First-principles data

Calculations on tetragonal NbTa9SeS3 [P4mm, No. 99] with r2SCAN+rVV10 yield a bandwidth of hyperbolic dispersion of 0.00 eV and a mean imaginary dielectric constant ε₂ due to interband transitions at wavelengths of 800 to 2500 nm of 42.
With r2SCAN meta-GGA, we obtain for rhombohedral Pt3Pd5 [R-3m, No. 166] a bulk modulus of elasticity of 203 GPa.
Calculations on trigonal Ga2NbTi3N2 [P3m1, No. 156] with r2SCAN meta-GGA yield an electric field gradient V_zz at Nb of 2.78 ×10²¹ V/m², a η of the EFG at Nb of 0.00, an abs(C_Q) for Nb of 21.5 MHz and a highest ν_NQR(Nb) of 3.59 MHz.
With r2SCAN meta-GGA, we obtain for monoclinic SnZn2Sr2 [C2/m, No. 12] a Zn–Zn nearest-neighbor distance of 2.58 Å, a Zn–Sn nearest-neighbor distance of 2.79 Å and a Sr–Zn nearest-neighbor distance of 3.23 Å.
Calculations on BaIn4 [I4/mmm] with r2SCAN meta-GGA yield an In–In nearest-neighbor distance of 2.84 Å and a Ba–In nearest-neighbor distance of 3.81 Å.
Calculations on CaAg2ZrF8 [I-4] with r2SCAN meta-GGA yield a density ρ of 4.93 g/cc.
With r2SCAN meta-GGA, we obtain for triclinic Au2Ag2Cu7 [P-1, No. 2] a ρλ along the worst axis of 11.7 ×10⁻¹⁶ Ω m².
Calculations on cubic Co2NiSe4 [Fd-3m, No. 227] with r2SCAN meta-GGA yield a D(E_F) of 0.37 per eV per atom.